DFT results

Formula & Space group & Functional & Average volume per atom [Å3/atom] \\
\hline
Mg2TiSn3O10 (magnesium titanium tin oxide) & Cm, no. 8 & DFT (LDA) & 12.4 \\
cubic antiperovskite Sr3NSb & - & MACE-MPA-0 (machine-learned potential) & 28.3 \\